Simulation summary

Q: What does rev-vdW-DF2//r²SCAN+rVV10 give for the reaction RuO4 → RuO3* + O* at a full inhibitor layer of HCOOH (bound by HCOOH → CHO2* + ½ H2; 7.6 per nm²) on clean Ru(0001) (cell footprint 1.57 nm²) (remark: not checked against measurements; other bonds change too)?
A: The ΔE, separated reactants → adsorbed products is -0.45 eV.

Q: What does r²SCAN+rVV10//rev-vdW-DF2 give for the surface step RuF₅* + AlH₃* → AlH₃F* + RuF₄* on the aluminum-terminated (100) face of RuAl (remark: this method puts whole depositions too far uphill)?
A: The ΔE of reaction with adsorbates at infinite separation is -2.52 eV.

Q: What does optB88-vdW//r²SCAN+rVV10 give for the reaction tBuCOOH → O2CtBu* + H* (by O-H scission, opening one of the surface's Si-O bonds; tBuCOOH = pivalic acid) on a-SiO$_{2}$ (4.1 OH/nm²) (cell footprint 1.45 nm²) (remark: not checked against measurements; one patch of a glass that a learned potential made; the slab has a lower form)?
A: The ΔE$_{r}$ for forming the adsorbed products from the non-interacting reactants, with the surface annealed is -0.76 eV.

Q: What does optB88-vdW//rev-vdW-DF2 give for the surface reaction CHCHCHCHC(ads) + O(ads) → CCHCHCHC(ads) + OH(ads) on Ir(111) (remark: not checked against measurements)?
A: The ΔE of reaction with adsorbates at infinite separation is 0.05 eV.

Q: What does rev-vdW-DF2 give for the decomposition of chemisorbed or physisorbed Ti(NH)Cl$_{3}$ to surface-bound Ti(NH)Cl$_{2}$ and Cl on N/Ti-terminated TiN(100) (remark: this method puts whole depositions too far uphill)?
A: The ΔE of reaction with adsorbates at infinite separation is 0.61 eV.

Q: What does rev-vdW-DF2 give for dissociation of adsorbed SiH$_{3}$N(CH$_{3}$)$_{2}$ into SiH$_{2}$N(CH$_{3}$)$_{2}$* and H* on Si-terminated Mo$_{3}$Si(110) (remark: not checked against measurements)?
A: The ΔE of reaction with adsorbates at infinite separation is 0.24 eV.

Task: estimate the rev-vdW-DF2 result for the reaction Al(N(CH3)2)2* + RhCl(CO)2* → Al(N(CH3)2)2Cl* + Rh(CO)2* on Al/Rh-terminated RhAl(110) (remark: this method puts whole depositions too far uphill).
Answer: ΔE of reaction with adsorbates at infinite separation -0.91 eV

Task: estimate the rev-vdW-DF2 result for HBr* dissociation to Br* and H* on the Mo(110) surface (remark: not checked against measurements).
Answer: ΔE of reaction with adsorbates at infinite separation -2.56 eV

Q: What does HSE06-D3(BJ)//r²SCAN+rVV10 give for the reaction N-H* + Ru(tmm)(CO)3 → N-Ru(CO)3(tmm·H)* (Ru(tmm)(CO)3 = tricarbonyl(trimethylenemethane)ruthenium) at a full inhibitor layer of butylamine (bound by BuNH2 → C4H11N*; 1.7 per nm²), less one molecule per cell, on amorphous Si3N4 with 4.3 NH2 and 4.3 NH per nm² (1.16 nm² cell) (remark: not checked against measurements; its edge-sharing tetrahedra may be unusually reactive; one patch of a glass that a learned potential made; the slab has a lower form)?
A: The ΔE, separated reactants → adsorbed products is -0.06 eV.

Q: What does RPBE//rev-vdW-DF2 give for the reaction SiClF2* → SiF2* + Cl* on Si/Ti-terminated C54-TiSi2(131) (axes a < b < c) (remark: not checked against measurements)?
A: The ΔE of reaction with adsorbates at infinite separation is -0.60 eV.

Q: What does optB88-vdW//rev-vdW-DF2 give for the SiH$_{3}$CH$_{2}$CHCH$_{2}$* → CH$_{2}$CHCH$_{2}$* + SiH$_{3}$* reaction on silicon-terminated PtSi(011) (axes b < a < c) (remark: not checked against measurements)?
A: The ΔE of reaction with adsorbates at infinite separation is -0.43 eV.

Task: estimate the optB88-vdW//r²SCAN+rVV10 result for the reaction B2H6 → B2H5* + H* on Si$_{0.5}$Ge$_{0.5}$(100)-(2×1) slab with one Cl adsorbed on each atom of the surface dimers (cell footprint 1.22 nm²) (remark: not checked against measurements; one random arrangement of the alloy).
Answer: ΔE, separated reactants → adsorbed products 0.59 eV

Q: What does rev-vdW-DF2 give for the reaction TiCpCl3* + H* → TiCl3* + CpH* on Al-terminated Al3Ti(110) (remark: this method puts whole depositions too far uphill)?
A: The ΔE of reaction with adsorbates at infinite separation is -0.21 eV.

Q: What does r²SCAN+rVV10 give for the reaction SiMe(NMe2)3 → SiMe(NMe2)2* + NMe2* (SiMe(NMe2)3 = tris(dimethylamino)(methyl)silane) on clean W(110) (cell footprint 1.13 nm²) (remark: not checked against measurements)?
A: The ΔE$_{r}$ for forming the adsorbed products from the non-interacting reactants, with the surface annealed is -3.87 eV.

Task: estimate the r²SCAN+rVV10//rev-vdW-DF2 result for the surface reaction Ta(CH$_{3}$O)$_{2}$_ads + H_ads → Ta(CH$_{3}$O)_ads + CH$_{3}$OH_ads on Al-terminated Al$_{3}$Ta(110) (remark: this method puts whole depositions too far uphill).
Answer: ΔE of reaction with adsorbates at infinite separation 1.03 eV

Q: What does optB88-vdW//r²SCAN+rVV10 give for the reaction [C2H5O]* + HfCp(NMe2)3 → NMe2* + [C2H5O]Hf(C5H5)(NMe2)2 (HfCp(NMe2)3 = (cyclopentadienyl)tris(dimethylamido)hafnium) at a full inhibitor layer of ethanol (bound by EtOH → C2H5O* + ½ H2; 4.7 per nm²) on clean Cu(111) (cell footprint 1.48 nm²) (remark: not checked against measurements)?
A: The ΔE, separated reactants → adsorbed products is -0.30 eV.

Q: What does r²SCAN+rVV10//rev-vdW-DF2 give for the reaction ScHBr2* + H* → ScBr2* + H2* on Al/Sc-terminated Al3Sc(111) (remark: this method puts whole depositions too far uphill)?
A: The ΔE of reaction with adsorbates at infinite separation is 0.58 eV.

Q: What does rev-vdW-DF2 give for the reaction Mo(HCl)N* → MoN* + HCl* on Mo/N-terminated β-Mo2N(001) (remark: this method puts whole depositions too far uphill)?
A: The ΔE of reaction with adsorbates at infinite separation is 0.28 eV.

Q: What does r²SCAN+rVV10 give for the reaction O-H* + SiH3Me → O-SiH2Me* + H2 (SiH3Me = methylsilane) on amorphous Si2N2O with 1.7 NH2, 3.4 OH and 3.4 NH per nm² (1.18 nm² cell) (remark: not checked against measurements; its edge-sharing tetrahedra may be unusually reactive; one patch of a glass that a learned potential made; the slab has a lower form)?
A: The ΔE$_{rxn}$ (separated reactants → separated products) is -1.14 eV.

Task: estimate the optB88-vdW//rev-vdW-DF2 result for the reaction SiClCH3* → CH3* + SiCl* on Ni(111) (remark: not checked against measurements).
Answer: ΔE of reaction with adsorbates at infinite separation 0.20 eV

Q: What does RPBE//rev-vdW-DF2 give for the reaction SiH2OC(CH3)(CHC(CH3)(O))* → SiHOC(CH3)(CHC(CH3)(O))* + H* on Si-terminated NiSi2(111) (remark: not checked against measurements)?
A: The ΔE of reaction with adsorbates at infinite separation is -0.21 eV.

Task: estimate the rev-vdW-DF2 result for the reaction IrH(CO)$_{3}$* + H* → Ir(CO)$_{3}$* + H$_{2}$* on the Al/Ir-terminated IrAl(110) surface (remark: this method puts whole depositions too far uphill).
Answer: ΔE of reaction with adsorbates at infinite separation 0.60 eV

Q: What does RPBE//rev-vdW-DF2 give for *SiH$_{2}$CH$_{3}$ → *CH$_{3}$ + *SiH$_{2}$ on the Si-terminated (10$\bar{1}$2) facet of TaSi$_{2}$ (remark: not checked against measurements)?
A: The ΔE of reaction with adsorbates at infinite separation is 0.11 eV.

Q: What does rev-vdW-DF2 give for Mo(CO)₃(a) → Mo(CO)₂(a) + CO(a) at the Si-terminated MoSi₂(112) surface, tetragonal polymorph (remark: this method puts whole depositions too far uphill)?
A: The ΔE of reaction with adsorbates at infinite separation is 0.52 eV.